DFT results

DFT (r2SCAN) predicts that Ir3 Mg1 Ru2 in P4/mmm has a net magnetic moment μ of 0.00 μB per atom.
r2SCAN+rVV10 predicts that Ge1 Sn1 Te2 in P2_1/m has a net magnetic moment μ of 0.00 μB per atom.
r2SCAN+U gives tetragonal WO3 in P4/ncc a net magnetic moment μ of 0.00 μB per atom.
r2SCAN+rVV10 gives Cl2 Ni1 Pt1 S2 in P2/m a net magnetic moment μ of 0.00 μB per atom.